Task: estimate the DFT-HSE06 result for a (10-10) thin film of Sr2Zn6Ga3 (thickness ≈ 13 Å, indices referred to the ordered cell, Tl substituted for the outermost Ga).
Answer: calculated Eg 0.00 eV

Task: estimate the DFT-r2SCAN result for Hf2Mo3Si4 (P21/c).
Answer: shortest interatomic contact 2.456 Å

Q: What does DFT-PBEsol give for the W_{V} defect in ZrVRh6 (P4/mmm) (substituted fraction x = 1/4)?
A: The substitution energy E_sub is 0.20 eV.

Q: What does DFT-PBEsol give for Ga2Al2PSbAs2 (Pm)?
A: The calculated Eg is 0.38 eV.

Task: estimate the DFT-PBEsol result for the (010) face of Ba3WO6 (C2/m) (6.1-Å-thick slab).
Answer: electron affinity 1.73 eV

Q: What does r2SCAN+SOC give for the (100) face of HfMoGe (Pnma) (10.4-Å-thick slab)?
A: The electron work function is 3.26 eV.

Task: estimate the DFT-r2SCAN result for the Ca_{In} defect (site 2 of 2) in InSb-IV (Cmcm) (with 16.7% calcium).
Answer: electronic density of states near the Fermi level (within about 0.4 eV) 0.335 states/eV per atom

Task: estimate the HISS result for the (11-20) face of MgTiN2 (R-3m) (10.5-Å-thick slab).
Answer: calculated Eg 2.13 eV

Q: What does PET-OMat-S (machine-learned potential) give for the neutral V_{Sc} defect (14-fold site) in Sc3CoAg2 (Cmmm) (36-atom cell, chemical potentials of the pure elements)?
A: The defect formation energy is 1.19 eV.

Q: What does HSE12 give for the (110) face of Mn2Ag2AsS6 (C2/m) (15.2-Å-thick slab) (remark: not the ground state; doubtful: this k-mesh is coarse for a metal)?
A: The electron work function is 5.12 eV.

Q: What does r2SCAN+D3(BJ) give for Be substituting for Al (next to 1 As and 3 P) in In2Al3P2As3 (Cm) (1 in 15)?
A: The calculated largest gap near EF is 1.625 eV and the calculated gap between the highest occupied and lowest unoccupied levels is 0.000 eV.

Q: What does DFT-r2SCAN give for the neutral Li_{Zn} defect in half-Heusler LiZnAs (F-43m) (48-atom supercell)?
A: The mean outward NN displacement Δr around the defect is 0.054 Å and the maximum host-atom displacement is 0.054 Å.

Task: estimate the r2SCAN+rVV10 result for Si substituting for S in 2H-WS2 (P63/mmc) (1 in 16).
Answer: substitution energy E_sub 3.99 eV

Q: What does DFT-HSE06 give for Li3Hg2In3Se6S2 (P1)?
A: The calculated Eg is 1.87 eV.

Task: estimate the SCAN+rVV10 result for the neutral Y_{Pt} defect (site 1 of 3) in Y2Pt4GeSi3 (P-4m2) (30-atom supercell).
Answer: electronic density of states near the Fermi level (within about 0.4 eV) 0.371 states/eV per atom

Task: estimate the DFT (LDA) result for the neutral In_{Ag} defect in AgIn2 (Fm-3m) (24-atom supercell) (remark: doubtful).
Answer: electronic density of states near the Fermi level (within about 0.4 eV) 0.388 states/eV per atom